First-principles data

[rev-vdW-DF2] beta-tetraphosphorus pentasulfide, +5.4% shear, axes [100] and [010]: strain energy E_s = 2.247 meV atom⁻¹, shear stress = 0.582 GPa
[r2SCAN] GaS (gallium monosulfide), ultrathin sheet, in-plane uniaxial ε = +6%, ⊥ shortest lattice translation (remark: without LO-TO splitting): highest phonon wavenumber at q = 0 (without LO–TO splitting) = 350 cm-1
[SevenNet-l3i5 (machine-learned potential)] ZnO (space group P42/mnm): ΔH_f = -1.4 eV/atom; vs experimental value: ZnO (P63mc): formation enthalpy = -348.28 kJ/mol (298.15 K)
[LDA] GeSc2SeTe3 (space group Imm2, #44), under uniaxial strain of -3% in the [010] direction: a-axis lattice constant = 5.655 Å, cell parameter along the b axis = 5.563 Å, cell parameter along the c axis = 11.17 Å, volumetric mass density = 5.898 g cm⁻³, average nearest-neighbor distance ⟨d_NN⟩ = 2.693 Å, distance from germanium to the closest atom in its first coordination shell = 2.534 Å
[LDA] WMo3Te8 (tungsten molybdenum telluride) (space group Pmm2, #25), +1.6% (010) biaxial strain, out-of-plane dimension fixed: calculated minimum direct band gap = 0.871 eV
[PBEsol] B2 GaCo, -4.5% (001) biaxial strain (remark: doubtful: differences from other cells or methods may come from unequal k-meshes, smearings or other settings): lowest zone-centre optic mode frequency (negative when imaginary) = 239.1 cm-1
[PBE] intermetallic FeCo6Pt (space group P4/mmm, #123), +1.5% (110) biaxial strain: DOS near E_F (about ±0.2 eV) = 1.150 states/eV per atom, spin polarization P close to the Fermi level = -69.64 %, largest single-site spin moment (m_max) = 2.594 μ_B
[PBEsol] Fe2Pt3Ni3 (space group P4mm), +1% biaxial strain in the (001) plane: average volume per atom = 13 A^3/atom